*Ti(NH)Br<sub>3</sub> → *TiNBr<sub>3</sub> + *H on the N/Ti-terminated TiN(100) facet by RPBE//rev-vdW-DF2 → activation energy from the adsorbed reactant 1.63 eV
Zn-Si co-doped wurtzite GaN with 8.33% Zn and 8.33% Si on the cation sites, (0001) thin film under -2% biaxial strain, one quasirandom Ga<sub>40</sub>Zn<sub>4</sub>Si<sub>4</sub>N<sub>48</sub> supercell by r2SCAN+rVV10 → unit-cell volume per cation site 21.67 Å³, c/a 1.681, mean u parameter 0.3713, average in-plane stress (positive = tensile, negative = compressive) -9.6 GPa
amorphous In2O3, H atom (of a hydroxyl; nearest O at 0.993 and 1.65 Å; its O has In at 2.20 Å (which has 4 O), In at 2.50 Å (6 O), In at 2.52 Å (6 O)) at interstitial H (charge -1; as a hydroxyl; nearest metals In at 2.3 Å, In at 2.6 Å, In at 2.7 Å, In at 2.8 Å and In at 3.0 Å) by HSE06 on r2SCAN geometries (remark: such values missed their lab check, which had only other elements; a learned potential made the glass; it may ionize in a larger cell; metals trap two of the electrons, and in HSE06 such forms are almost never as stable as charge +1; includes a lasting rearrangement of the glass) → nuclear quadrupole coupling constant C_Q of ²H 0.212 MHz, η (EFG) 0.11
2H-WSe<sub>2</sub>, gold at an interstitial site by DD-RSH-CAM → nearest-neighbor Au-Se distance (charge state +1) 2.33 angstrom, nearest-neighbor Au-Se distance (charge state 0) 2.64 angstrom, nearest-neighbor Au-Se distance (charge state -1) 2.64 angstrom
clean (0001) surface of ruthenium, Hf atom (in C13H17HfO; bonded to O and 10 C, and to 2 Ru of the surface) of reacted Hf(MeCp)2Me(OMe) (split into C13H17HfO (on Ru) and CH3 (on Ru)), adsorbed at an areal density of 0.63/nm² by r2SCAN ΔSCF on r2SCAN+rVV10 geometries (remark: its lab check passed, but had no case like this; its calibration, in a metal, may not carry over; other products may be lower; less sure for a transition metal in a compound) → hafnium 4f7/2 electron binding energy below the Fermi level after calibration against a single experimental peak 15.78 eV
OH-covered am-InGaZnO<sub>4</sub> in a rearranged geometry, with 3.4 × 10¹⁴ OH/cm² replaced by Cl, removal of one surface atom as ZnCl2(g), surface area of 1.16 nm² per cell by r2SCAN+rVV10 (remark: not checked against measurements; a rebuilt layer, which a real surface needn't reach; an upper bound; one patch of a glass that a learned potential made) → removal energy at the easiest site found, with any ligands taken from the surface 4.11 eV
gaseous SnH3⁺, singlet, cation of: tin trihydride by ωB97X-D3(BJ) → Sn Hirshfeld charge 0.96 e, Hirshfeld charge on each H atom 0.01 e
OH adsorbed on hydroxylated wurtzite ZnO(0001), with 5.6 bridging OH per nm², associative (non-dissociative) adsorption at 0.92 nm⁻² by r2SCAN+rVV10 (remark: the program warned about an electronic state; a self-trapped state could be lower; the gap nearly closes, so it's sensitive to the cell and method; the slab has an unscreened polarization field; a bond of the surface opens) → largest harmonic wavenumber of the adsorbed species 3829 1/cm
single Cu adatom at a close-packed step on Cu(100) with 50% Mn in the edge row, at every other site by transition-state theory on PBEsol (remark: the same calculation in r2SCAN+rVV10 missed its lab check on barriers; the added element's arrangement is assumed; the prefactor is assumed, and may be tenfold off) → push-out rate per path for descending the step at 25 °C 13000 s⁻¹, push-out rate per path for descending the step at 100 °C 640000 s⁻¹, push-out rate per path for descending the step at 250 °C 5.6e+07 s⁻¹, push-out rate per path for descending the step at 400 °C 6.6e+08 s⁻¹
isolated neutral Mg–Ga atom pair, energy: CM frame, scattering: classical, potential: repulsive part, state: lowest found by scalar-relativistic PBE0 (remark: not checked against measurements) → momentum-transfer cross section at 100 eV 2.94 Å², momentum-transfer cross section at 300 eV 1.74 Å², momentum-transfer cross section at 1000 eV 0.841 Å², momentum-transfer cross section at 3000 eV 0.385 Å²
the gas-phase dissociative electron attachment e⁻ + Zn(MeCp) → Zn + MeCp⁻ by B2GP-PLYP-D3(BJ)//ωB97X-D3(BJ) (remark: not checked against measurements) → 0 K thermochemical threshold energy -1.03 eV
Ta at the Σ13 (431)[-111] STGB in bcc Mo, substitutional at a Mo site 1.7 Å from the GB plane, one solute per 1.01 nm² by r²SCAN (remark: this method missed its lab check) → segregation energy relative to a substitutional site in bulk Mo (negative = favorable segregation) 0.21 eV
Mo substituting for Si at the asymmetric 60° grain boundary (-9 3 4)/(-5 -1 20) in C11b MoSi2, lowest arrangement found, 1.66 antisite atoms per nm² by RPBE (remark: not checked against measurements; a lower structure may exist) → mean energy change per antisite atom on segregation from a substitutional site in bulk MoSi<sub>2</sub> (negative if bound) -3.54 eV
m-Hf<sub>0.5</sub>Zr<sub>0.5</sub>O<sub>2</sub> (-111) slab in vacuum (P21/c, 6 cation layers), Hf and Zr in alternate planes, bare, doped with 1 Ti for Hf per 44 Å² cell, dopants in the middle layers by r2SCAN+rVV10 (remark: not checked against measurements; the k-mesh can miss a band edge) → ionisation energy on the higher-vacuum-level side 6.88 eV, ionisation energy I measured to the lower of the slab's two vacuum levels 6.79 eV, E<sub>vac</sub> − E<sub>CBM</sub> at the surface with the higher vacuum level 3.82 eV, electron affinity of the surface with the lower vacuum level 3.74 eV, computed bandgap (counting any surface states) 3.05 eV
β-Si3N4(0001) with 6.0 NH2 and 6.0 NH per nm², C atom (in C4H10Ga; bonded to 2 H, C and Ga; one of 2 alike) of the adsorbed product of the step N-H* + GaEt3 → N-GaEt2* + C2H6, coverage 0.67 per nm² by r2SCAN+rVV10 (remark: the product may have lower forms) → d<sub>min</sub>(C–H) 1.08 angstrom, longest C–H bond 1.10 angstrom, C-C bond distance 1.53 angstrom, bond length d(C-Ga) 1.99 angstrom, vertical position with respect to the top non-H surface atom prior to adsorption 1.4 angstrom
asymmetric 83° (1 0 -1)/(-3 3 -2) interface in a bicrystal of C11b WSi<sub>2</sub> by r²SCAN → largest interstitial void radius (void center to nearest nucleus) 2.10 angstrom
Mo-site-doped 2H-MoSe<sub>2</sub> (P63/mmc) with an atomic ratio Nb/(Mo + Nb) of 3.12% (5.0×10²⁰ cm⁻³), bulk layered structure, periodically repeated neutral impurities, r2SCAN+rVV10 lattice of the pure host, spin-orbit coupling not included by r2SCAN on r2SCAN+rVV10 geometries (remark: not checked against measurements; the sampled k-points may miss some valleys) → Fermi energy below the valence band edge for jellium doping of the pure host to the same hole density 0.239 eV
reaction Al(acac)(CH3)* → Al(CH3)* + acac* on Rh(211), acac: acetylacetonate by rev-vdW-DF2 (remark: this method puts whole depositions too far uphill) → reaction energy relative to isolated adsorbed species, without coadsorbate interactions 0.47 eV
Al<sub>0.67</sub>Sc<sub>0.33</sub>N (wurtzite), Y content 8.33% of cation sites, (0001) thin film under -1% biaxial strain, one quasirandom Al<sub>28</sub>Sc<sub>16</sub>Y<sub>4</sub>N<sub>48</sub> supercell by DFT-LDA (remark: the same calculation in r2SCAN+rVV10 missed its lab check) → electromechanical coupling factor kt² 21.2 %
P21/c monoclinic phase of ZrO<sub>2</sub> with Ce dopants occupying 6.25% of cation sites, in-plane cell vectors of the polar phase's (001) plane scaled by -1% biaxial strain, own orientation of lowest energy, one special quasi-random Zr<sub>30</sub>Ce<sub>2</sub>O<sub>64</sub> cell by r2SCAN+rVV10 → density 6.015 g/cm³, effective polar-mode frequency 351 1/cm
parallel bilayer of HfS2 on H-MoTe2 sliding from AbA BcA to AbA CaB stacking, bottom-up stacking notation, uppercase anions, strained into a commensurate 1×1 cell by optB86b-vdW (remark: not checked against measurements) → cell parameter a 3.563 angstrom
a free-standing (101) film of 3 cation layers cut from monoclinic (P21/c) HfO2, bare by one-shot HSE06 on r2SCAN+rVV10 orbitals and geometries (remark: not checked against measurements; the film left that phase as it relaxed, and what it became depends on the search) → surface excess energy per unit area relative to the parent crystal, averaged over both sides 1.401 J/m^2, energy difference E − E<sub>m</sub> (m: bulk monoclinic P21/c phase) 1190.4 meV per cation
Pt3Si [Pnma], r2SCAN structure, axes c < a < b by r2SCAN + SOC → G/A (ballistic) across (001) 0.196 ×10¹⁵ S/m², G/A (ballistic) across (100) 0.173 ×10¹⁵ S/m², G/A (ballistic) across (010) 0.228 ×10¹⁵ S/m², G/A (ballistic) across (110) 0.196 ×10¹⁵ S/m², G/A (ballistic) across (101) 0.184 ×10¹⁵ S/m², G/A (ballistic) across (011) 0.213 ×10¹⁵ S/m²
hafnium zirconium oxide (HfZrO<sub>4</sub>) [Pc, no. 7], hydrogen at an interstitial site neighboring a carbon substitutional on oxygen, polar o-phase, alternating Hf/Zr (001) layers, q = +1, 3-coordinate O site, defect point group C1 by PBEsol at r2SCAN's lattice (remark: the structure may be metastable in r2SCAN) → d(H–C) at the defect 1.108 angstrom
isolated neutral Pd–Re atom pair, pair energy minus the sum of the isolated-atom energies, lowest state found by scalar-relativistic CCSD(T) (remark: not checked against measurements; lacks spin-orbit coupling, which matters here) → pair potential V(r) at r = 2.2 Å -1.228 eV
gaseous Ru(allyl)2, name: bis(allyl)ruthenium by ωB97M-V//ωB97X-D3(BJ) (remark: a ground state's spin is unsure) → multiplicity of the most stable spin state 1
the gas-phase reaction Si(CH3)3(N(CH3)2) + Si(OOH)(OSiH3)3 → Si(CH3)3(OOSi(OSiH3)3) + HN(CH3)2, second reactant: a molecular model of a hydroperoxide; surface modeled: silica by ωB97X-D3(BJ) → entropy of the singlet transition state relative to the separated reactants at 298 K and 1 bar -242.9 J/(mol K), ZPE correction to the singlet barrier height measured from the isolated reactants 14.1 kJ/mol
F on the O site of an amorphous Al<sub>2</sub>O<sub>3</sub> film stacked between Pt(111) electrodes, 2.5 Å from the outermost electrode layer at interface 1, site with 2 Al + 1 Pt nearest neighbours, areal density 9.9×10¹³ cm⁻² by HSE (remark: one site in one model; run without spin; not checked against measurements) → defect formation energy at the electrode Fermi level, referenced to F<sub>2</sub> and O<sub>2</sub> molecules -1.07 eV
Si(111), with one H on each top Si atom, etch step (*Si)3Si• + CH3F(g) → (*Si)3SiF + CH3(g) (the dangling bond taking F from CH3F), 1.15 nm² cell by transition-state theory on HSE06-D3(BJ)//r2SCAN+rVV10 (remark: this method missed its lab check on barriers; semilocal DFT tends to lower or remove radicals' barriers) → common logarithm of the rate in s⁻¹ per empty site for crossing the barrier from the gas at 1 Torr and 25 °C -9.6, common logarithm of the rate in s⁻¹ per empty site for crossing the barrier from the gas at 1 Torr and 250 °C -3.6, common logarithm of the rate in s⁻¹ per empty site for crossing the barrier from the gas at 1 Torr and 600 °C -0.1, common logarithm of the rate coefficient in s⁻¹ for crossing the barrier from the adsorbed state at 25 °C -2.4
amorphous SiO<sub>2</sub> with a methylated surface, used as a model of SiOCH, having 2.8 Si-CH<sub>3</sub> and 1.4 OH per square nanometer, reaction O-H* + Ru(EtCp)2 → O-Ru(EtCp)* + EtCpH (Ru(EtCp)2 = bis(ethylcyclopentadienyl)ruthenium) at a full inhibitor layer of (dimethylamino)dimethyl(octyl)silane (bound by SiMe2(nOct)(NMe2) + H* → SiC10H23* + C2H7N; 0.7 per nm²), A = 1.45 nm² per cell by ωB97M-V//r2SCAN+rVV10 (remark: not checked against measurements; one patch of a glass that a learned potential made; the slab may have a lower form) → apparent activation energy relative to the separated reactants 1.89 eV, barrier height measured from the adsorbed state 2.70 eV, ΔE<sub>TS</sub>, inhibited minus uninhibited surface, each at its best site 0.45 eV, ΔE<sub>r</sub> for forming the adsorbed products from the non-interacting reactants 1.01 eV, ΔE<sub>rxn</sub> (separated reactants → separated products) 2.59 eV
single Co atom on freestanding 1H-MoSe<sub>2</sub> monolayer with an Se divacancy formed by removing the top and bottom Se atoms of one column, at its adsorption site by r2SCAN+rVV10 → Q<sub>B</sub>(Co) 0.24 e, Hirshfeld spin moment of Co 2.06 μ_B, M<sub>tot</sub> 3 μ_B, shortest Co-Mo distance 2.53 angstrom
gaseous MgMeCl, name: chloro(methyl)magnesium by ωB97M-V without VV10//ωB97X-D3(BJ) → molecular dipole moment 2.14 D